DFT results

crystal	space group	system	theory	remark	result	experiment
HfZr2TiO8	Pm	+3% biaxial strain in the (001) plane	DSH	-	calculated band-gap energy 7.0 eV	-
ordered Cd₀.₂Mg₀.₆Zn₀.₂S₀.₄Te₀.₆	Cm, No. 8	-2.4% biaxial strain in the (001) plane	DFT-HSE06	-	calculated minimum direct band gap 2.167 eV	-
LuCo₂Ge₂	I4/mmm, No. 139	+3% uniaxial strain along [001]	HISS	-	average volume per atom 15 Å3/atom	-
Be3Cu5S6Se2	P3m1	-	MACE-MPA-0 (machine-learned potential)	-	B0 76 GPa	-
Lu₂Pt₂Ga	C2/m, No. 12	-	MACE-MPA-0 (machine-learned potential)	-	average volume per atom 20 Å3/atom	-
SrY2O4	Cmcm	-	r2SCAN+rVV10	doubtful: it includes the strain energy of another functional's geometry	heat of formation -3.7 eV atom⁻¹	-
LiNi₂P₂	I4/mmm, No. 139	-	optB88-vdW	-	lowest zone-center optical phonon frequency (negative if imaginary) 147.8 cm^-1	-
B19 WIr	-	+1.5% biaxial strain in the (100) plane, other dimensions held	PET-OMat-S (machine-learned potential)	-	lowest zone-center optical phonon frequency (negative if imaginary) 79.36 cm^-1	-
FeB-type titanium monosilicide	-	-	DFT-PBEsol	-	heat of formation -0.9 eV atom⁻¹	formation enthalpy = -39.2 kcal/mol (298 K)
Ba2Ni3S5	Cmmm	-	optB88-vdW	-	magnetic moment 0.1 Bohr magnetons per atom	-
KInO2	P63/mmc	-	MACE-MPA-0 (machine-learned potential)	-	Hill-averaged shear modulus GH 42.25 GPa; E_VRH 107.9 GPa; single-crystal elastic constant C11 162.3 GPa; single-crystal elastic constant C12 63.52 GPa; single-crystal elastic constant C13 34.77 GPa; single-crystal elastic constant C33 140.5 GPa	-
MgIn2O4	R3m	-	mBJ	-	calculated band-gap energy 3.3 eV	-
MgP2	Pna21	-	DFT (LDA)	-	calculated minimum direct band gap 1.461 eV	-
TeAsBr	P3m1, No. 156	-	rVV10	without LO-TO splitting	highest phonon wavenumber at q = 0 (without LO–TO splitting) 216 cm^-1	-
KGeP	P3m1, No. 156	-	DFT-r2SCAN	-	reciprocal of the direction-averaged inverse hole effective mass 0.412 m0	-
Hg₃SnSeTe₃	P4/mmm, No. 123	on the lattice of Pb3SnSeTe3	SCAN	-	near-Fermi-level density of states (DOS, window half-width ≈ 0.2 eV) 0.560 states/eV per atom	-